CdS3Sn2 (space group Imm2), two-dimensional (2D) nanosheet, number of layers: 2; N12-SX (remark: doubtful: this k-mesh is coarse for a metal); ionization potential: 4.50 eV
Cd2S2Se2Sn (space group P1); SOGGA11-X (remark: doubtful: it includes the strain energy of another functional's geometry); energy of mixing from Cd2SnSe4 and Cd2SnS4 in the I-4 structure: 1.728 meV/atom
Co2Pd2Ni3 (space group Imm2), (110) surface, 10.4 Å film; DFT-PBEsol; surface energy: 2.02 J/m2
Cd3Mg2S4Te(11-20) surface (space group R3m), film 6.3 angstroms in thickness; r2SCAN+rVV10; surface energy: 0.57 J/m2
AsO4Ru (space group I41md), neutral ruthenium-site vacancy (V_Ru), 24 atoms per supercell; WC; density of states within about 0.4 eV of the Fermi level: 0.380 states/eV per atom
C4Ti2VW (space group R-3m), neutral vanadium on the tungsten site, 32-atom cell, chemical potentials of the pure elements; DFT-r2SCAN; formation energy: -1.27 eV
AlCa2Si (space group Amm2); DFT-HSE06; density of states within about 0.2 eV of the Fermi level: 0.236 states/eV per atom; mean Fermi velocity: 5.521 10⁵ m/s
GeSi5(10-11) surface (space group R32), 11.1-Å-thick slab passivated with hydrogen; SCAN; electron affinity: 3.41 eV
Ga3Ir2Pd(101) surface (space group P4/mmm), film 11.2 angstroms in thickness; DFT-HSE06 (remark: doubtful: it includes the strain energy of another functional's geometry); surface energy: 1.85 J/m2
AuCo2Sn4(0001) surface (space group R-3m), film 9.0 angstroms in thickness; DFT-r2SCAN; work function: 4.27 eV
F6RbTe, (11-20)-oriented slab, slab thickness of about 8 Å, indexed in the ordered cell, F atoms nearest the surface replaced with Br; SOGGA; computed band gap: 0.00 eV
CdHg3Te4 (space group P-4m2), neutral mercury-site vacancy (V_Hg) (site 2 of 2), 32-atom cell, chemical potentials of the pure elements; MS-B86bl (remark: doubtful: it includes the strain energy of another functional's geometry); formation energy: 1.66 eV
Ag2GaAl6 (space group C2/m), (100) surface, 4.2 Å film; DFT-HSE06 (remark: doubtful); density of states within about 0.2 eV of the Fermi level: 0.494 states/eV per atom
ZrMoS4 (space group P-3m1); r2SCAN+rVV10; density of states within about 0.4 eV of the Fermi level: 0.227 states/eV per atom
Al2Lu6N (space group Fm-3m); DFT-HSE06; density of states within about 0.4 eV of the Fermi level: 0.644 states/eV per atom
Ag4AlGa3Se8 (space group P1); DFT-HSE06; mean distance from Ga to its 4 nearest neighbours: 2.425 Å